Computed values

Aurivillius-phase SBT (Cmc21), Ga atom occupying a Sr lattice site (Ga(Sr)) by HSE06 => distance from the Ga atom to its nearest neighbour, O (charge +1) 1.87 Å, displacement of the Ga atom from the lattice site (charge +1) 0.90 Å, distance from the Ga atom to its nearest neighbour, O (charge -1) 2.60 Å, displacement of the Ga atom from the lattice site (charge -1) 0.07 Å